Sc2Zn (I4/mmm), (100) surface, 4.9 Å film by DFT (PBEsol) -> vacuum work function 3.44 eV
B19 MoRh (Pmma), (001) surface, 9.6 Å film by DFT (PBEsol) -> vacuum work function 4.99 eV
(110) cubic FeRuTaSc surface (F4̄3m, cubic), 4.4 Å thick film by r2SCAN-L -> vacuum work function 3.97 eV
Y₅GeTe₄, (001) surface slab, ~9 Å thick, outermost Y replaced by La by DFT (PBEsol) -> vacuum work function 2.83 eV
Ni8SnAs2 (P-1), (100) surface, 8.2 Å film by DFT (LDA) -> vacuum work function 4.83 eV
WV2IrO8 (Imm2), (010) surface, 9.9 Å film by hybrid DFT (HSE06) -> vacuum work function 5.49 eV
(100) orthorhombic Ga₃ZnY₄ surface (Imm2, orthorhombic), 4.0 Å thick film by DFT (r2SCAN) -> vacuum work function 2.76 eV
(110) tetragonal AuPt₅ surface (P4/mmm, tetragonal), 9.9 Å thick film by HISS -> vacuum work function 5.75 eV
(100) monoclinic AlPt₅ surface (C2/m, monoclinic), 17.2 Å thick film by HISS -> vacuum work function 5.43 eV
(001) monoclinic PtCaGe surface (P2₁/c, monoclinic), 13.9 Å thick film by DFT (r2SCAN) -> vacuum work function 3.81 eV
AgAl (P21/m), (001) surface, 19.9 Å film by DFT (PBEsol) -> vacuum work function 4.43 eV
AlCu₈, (100) surface slab, ~8 Å thick ({110} of the parent cubic lattice) by hybrid DFT (HSE06) -> vacuum work function 4.38 eV